Calculated properties

OH-terminated amorphous SiO2 (4.1 OH nm⁻²), reaction O-H* + RuO4 → O-RuO3(OH)* at a full inhibitor layer of trimethoxy(phenyl)silane (bound by SiPh(OMe)3 + H* → SiC8H11O2* + CH4O; 2.1 per nm²), less one molecule per cell,, cell footprint 1.45 nm², gas pressure set to 10 Pa by transition-state theory on optB88-vdW//r2SCAN+rVV10 (remark: not checked against measurements; a lower path may exist; one patch of a glass that a learned potential made; the product can fall back, so it assumes a further step that takes 1 s; the reference layer relaxed to a lower form; the slab has a lower form; with estimated vibrations) → log10(net TOF / s⁻¹) at 150 °C, without competing reactions -22.1, log10(net TOF / s⁻¹) at 250 °C, without competing reactions -20.2, log10(net TOF / s⁻¹) at 350 °C, without competing reactions -18.9